DFT results

## Y2Au4InSn in R-3m
r²SCAN results
bulk modulus: 98 GPa

## B4Eu2Rh5 in Fmmm, orthorhombic
r²SCAN results
bulk modulus: 176 GPa

## ordered Y2Se2.5S0.5 in Pmc2_1, orthorhombic
r²SCAN results
bulk modulus: 73 GPa

## cubic InSc3
r²SCAN results
bulk modulus: 66 GPa

## B6Cs in Pm-3m, cubic
PBE results
bulk modulus: 129 GPa

## EuGa3Ir in I4mm, tetragonal
r²SCAN results
bulk modulus: 84 GPa

## TiCoRuGe in F-43m
r²SCAN results
bulk modulus: 214 GPa

## Ga2Gd in P4_2/mmc, tetragonal
r²SCAN results
bulk modulus: 82 GPa

## GePt6 in P4/mmm, tetragonal, spin-paired calculation
r²SCAN results
bulk modulus: 232 GPa

## scandium arsenate in I4_1/a, tetragonal, spin-paired calculation
r²SCAN results
bulk modulus: 177 GPa

## palladium(II) fluoride in Immm, orthorhombic
r²SCAN results
bulk modulus: 71 GPa

## B2BaO6Sn in R-3, rhombohedral
r2SCAN+rVV10 results
bulk modulus: 111 GPa

## BaCuB2O5 in C2
r²SCAN results
bulk modulus: 62 GPa

## CaBeGe in P4/nmm
r²SCAN results
bulk modulus: 61 GPa

## KNaTe in Pnma, orthorhombic
PBE results
bulk modulus: 17 GPa

## Lu2S4Th in Cmmm, orthorhombic
r²SCAN results
bulk modulus: 72 GPa

## Ag8Ge in I4/mmm, tetragonal
r2SCAN+rVV10 results
bulk modulus: 109 GPa

## tristrontium uranate in P2_1/c, monoclinic
r2SCAN+rVV10 results
bulk modulus: 105 GPa

## Ba2Pt9Ag2Cd6 in R-3m
r²SCAN results
bulk modulus: 120 GPa

## bcc niobium metal
r²SCAN results
bulk modulus: 176 GPa
lab value: bulk modulus = 170 GPa (bcc)

## rubidium germanium bromide in I4/mcm, tetragonal
r2SCAN+rVV10 results
bulk modulus: 27 GPa

## C2MgO6Rb2 in R-3m, rhombohedral
r²SCAN results
bulk modulus: 55 GPa

## D019 Ti3Ga in P63/mmc
PBE results
bulk modulus: 117 GPa

## PtZr in Cmcm, orthorhombic
r²SCAN results
bulk modulus: 178 GPa